Calculated properties

Co substituting for Mo at the coincidence interface of tetragonal MoSi2(110) with Ti-terminated TiN(111), one solute atom per 0.71 nm², matched at 4:9 surface cells, rotated by 0.1°, TiN strained by 0.9% and 0.6%
functional: r²SCAN
remark: not checked against measurements; an idealized interface, with no sites tried inside the TiN; the conductor would break within itself first
free-surface segregation energy from a substitutional site in bulk MoSi2 (negative if bound) (solute on the MoSi2 fracture surface): -2.36 eV

Ti on the Mo site at the coincidence interface between tetragonal MoSi₂(110) and Ta-terminated TaN(0001) in the WC structure, one impurity atom per 0.71 nm², near-coincidence match of 4:9 surface cells, in-plane rotation 0.1°, misfit accommodated by straining TaN 2.8% and 2.5%
functional: r²SCAN
remark: not checked against measurements; an idealized interface, with no sites tried inside the TaN; the host has moments that may be an artifact; the conductor would break within itself first
free-surface segregation energy from a substitutional site in bulk MoSi2 (negative if bound) (solute on the TaN fracture surface): 0.74 eV